Calculated properties

r2SCAN+rVV10 run on hydroxylated α-cristobalite SiO2(101) with 4.9 single silanols per nm², etch step (*NH)(*O)2SiF + HF(g) + HF(g) → (*O)2SiF2···*NH2 + HF(g) (HF adding across the Si-N back bond, with a second HF as the proton's relay; NH in place of one of the site's O neighbours), cell area 1.63 nm² finished: Si-F distance at the transition state (a bond that the reaction forms) = 2.22 Å, F-H distance at the transition state (a bond that the reaction forms) = 1.17 Å, N-H distance at the transition state (a bond that the reaction forms) = 1.06 Å, F-H distance at the transition state (a bond that the reaction breaks, shorter of two) = 1.10 Å, F-H distance at the transition state (a bond that the reaction breaks, longer of two) = 1.61 Å, lower bound on the transition state's imaginary frequency = 195 cm-1